Calculated properties

K2 O4 Os1 (space group P-62m, #189) | r2SCAN meta-GGA | largest atomic moment 0.73 μB | magnetisation 0.21 T
Bi1 Mg2 O6 V1 (space group Cmcm, #63) | r2SCAN+rVV10 | net moment 0.00 μB/atom
Mn1 Ni1 O6 Y2 (space group P2<sub>1</sub>/c, #14) | DFT (PBE) | volume 11.0 Å³/atom
ZrCr2H (space group C2/m) | DFT (PBE) | shear modulus 62 GPa | Young's modulus 165 GPa